With PBE, we obtain for TiIrSi (Pnma, #62) a DOS within ~0.4 eV of E<sub>F</sub> of 0.640 states/eV per atom.

Calculations on Sr<sub>5</sub>Sb<sub>3</sub>O<sub>12</sub> (P-1, #2) with PBE yield a DOS within ~0.4 eV of E<sub>F</sub> of 0.096 states/eV per atom.